DFT results

Within GGA-PBEsol, the B(i) defect in wurtzite GaN (space group P63mc) (in the energetically most favorable arrangement on its migration route) (remark: a rival form or path lies close; not checked against measurements) is found to have a trace of the relaxation volume tensor for q = +1, EF at the VBM of 13.9 Å³ and a V_rel (q = +1, EF = CBM) of 19.5 Å³.
The Ir(Si) defect in alpha-quartz SiO2 (space group P3221) (most stable configuration of each charge state) was studied in r²SCAN (remark: not checked against measurements), where its trace of the relaxation volume tensor for q = -1, EF at the VBM equals 12.7 Å³ and its V_rel (q = -1, EF = CBM) equals -2.2 Å³.
Interstitial Zn in diamond cubic Si (space group Fd-3m) (in the lowest form on its migration path) was studied in GGA-PBEsol (remark: the same calculation in r2SCAN missed its lab check), where its relaxation volume in charge state 0 equals 8.8 Å³.
Within GGA-PBEsol, the Cl(i) defect in tetragonal GeO2 (in the energetically most favorable arrangement on its migration route) (remark: a rival form or path lies close; not checked against measurements) is found to have a trace of the relaxation volume tensor for q = +1, EF at the VBM of 22.7 Å³ and a V_rel (q = +1, EF = CBM) of 31.0 Å³.
The Sc(La) defect in hexagonal La2O3 (space group P-3m1) (most stable configuration of each charge state) was studied in DD-r2SCAN (remark: not checked against measurements), where its trace of the relaxation volume tensor for q = +1, EF at the VBM equals -2.9 Å³ and its V_rel (q = +1, EF = CBM) equals -2.4 Å³.
The v(Al) defect in trigonal Cu2Al3 (space group P-3m1) (Wyckoff multiplicity 2, site symmetry 3m.) was studied in r²SCAN, where its ΔV_rel, 135-site supercell equals -4.7 Å³.
Within DD-r2SCAN, the C(i) defect in monoclinic ZrO2 (space group P21/c) (in the energetically most favorable arrangement on its migration route) (remark: not checked against measurements) is found to have a trace of the relaxation volume tensor for q = -2, EF at the VBM of 13.7 Å³ and a V_rel (q = -2, EF = CBM) of 13.1 Å³.
Interstitial Hf in C (space group Fd-3m) (in the lowest form on its migration path) was studied in r²SCAN (remark: a rival form or path lies close; this method missed its lab check), where its relaxation volume in charge state 0 equals 26.8 Å³.
The v(Pd) defect in trigonal Pd2Al3 (space group P-3m1) was studied in r²SCAN, where its ΔV_rel, 180-site supercell equals -5.1 Å³ and its vacancy-to-nearest-Al distance equals 2.47 angstrom.
Within HSEsol, the Cl(O)–H(i) complex in cuprite (Cu2O) (most stable configuration of each charge state) (remark: not checked against measurements) is found to have a trace of the relaxation volume tensor for q = +1, EF at the VBM of 8.5 Å³ and a V_rel (q = +1, EF = CBM) of 12.2 Å³.
W on Al's site in α-Al2O3 (space group R-3c) (in its lowest form at each charge) was studied in DD-r2SCAN (remark: not checked against measurements), where its trace of the relaxation volume tensor for q = +2, EF at the VBM equals 9.2 Å³ and its V_rel (q = +2, EF = CBM) equals 25.3 Å³.
The Co(B) defect in cubic BN (space group F-43m) (most stable configuration of each charge state) was studied in r²SCAN (remark: not checked against measurements), where its trace of the relaxation volume tensor for q = -1, EF at the VBM equals 9.7 Å³, its V_rel (q = -1, EF = CBM) equals 9.2 Å³, its ∂E^f/∂ε_biax, (001) plane, tensile ε > 0, q = -1, EF = VBM equals -373 meV/% and its ∂E_form/∂ε for [110] uniaxial loading with free lateral relaxation, tensile strain positive, charge -1, Fermi energy at the VBM equals -188 meV/%.